Within ωB97M-V/SMD//B3LYP-D4, the first transition state in the aqueous cleavage of the Si-B bond of Si(OH)3-BH3⁻ (a cluster model of boron-doped silicon) by water (3 further explicit waters, in pure water, direct path with no adduct; at this point: 2 H transfers) is found to have a Wiberg bond index of the Si–B bond to the leaving group of 0.86, a q_IAO(central Si) of 1.67 e and an intrinsic atomic orbital (IAO) charge of the departing boron of -0.68 e.
Within ωB97M-V/SMD//B3LYP-D4, aqueous SiH2(OH)-BH3⁻ (before reaction begins at the bond denoted by the dash) (remark: continuum solvation is poor at so high a charge) is found to have a Wiberg bond index of the Si–B bond to the leaving group of 1.02, a q_IAO(central Si) of 0.96 e, an intrinsic atomic orbital (IAO) charge of the departing boron of -0.78 e, an ε_HOMO of -8.628 eV and a LUMO energy (may be a diffuse state) of 1.025 eV.
the intermediate in the aqueous cleavage of the Si-B bond of Si(OH)3-BH3⁻ (a cluster model of boron-doped silicon) by OH⁻ (3 further explicit waters, etchant at 1 mol/L, dissociative path; at this point: with the bond broken and nothing in its place) was studied in ωB97M-V/SMD//B3LYP-D4 (remark: continuum solvation is poor at so high a charge), where its Wiberg bond index of the Si–B bond to the leaving group equals 0.13, its q_IAO(central Si) equals 1.80 e and its intrinsic atomic orbital (IAO) charge of the departing boron equals -0.37 e.
aqueous Si(OH)3-BH3⁻ (before reaction begins at the bond denoted by the dash) was studied in ωB97M-V/SMD//B3LYP-D4, where its Wiberg bond index of the Si–B bond to the leaving group equals 0.97, its q_IAO(central Si) equals 1.61 e, its intrinsic atomic orbital (IAO) charge of the departing boron equals -0.82 e, its ε_HOMO equals -9.027 eV and its LUMO energy (may be a diffuse state) equals 0.814 eV.
Within ωB97M-V/SMD//B3LYP-D4, the second transition state in the aqueous cleavage of the Si-B bond of Si(OH)3-BH3⁻ (a cluster model of boron-doped silicon) by OH⁻ (3 further explicit waters, etchant at 1 mol/L, dissociative path; at this point: Si-O forms) (remark: continuum solvation is poor at so high a charge) is found to have a Wiberg bond index of the Si–B bond to the leaving group of 0.10, a q_IAO(central Si) of 1.79 e, an intrinsic atomic orbital (IAO) charge of the departing boron of -0.43 e and a Wiberg bond index of the forming Si–O bond of 0.15.
the second transition state in the aqueous cleavage of the Si-B bond of SiH2(OH)-BH3⁻ (a cluster model of boron-doped silicon) by HF2⁻ (3 further explicit waters, etchant at 1 mol/L, direct path with no adduct; at this point: Si-F forms and Si-B breaks) was studied in ωB97M-V/SMD//B3LYP-D4 (remark: continuum solvation is poor at so high a charge), where its Wiberg bond index of the Si–B bond to the leaving group equals 0.29, its q_IAO(central Si) equals 1.24 e, its intrinsic atomic orbital (IAO) charge of the departing boron equals -0.33 e and its Wiberg bond index of the forming Si–F bond equals 0.06.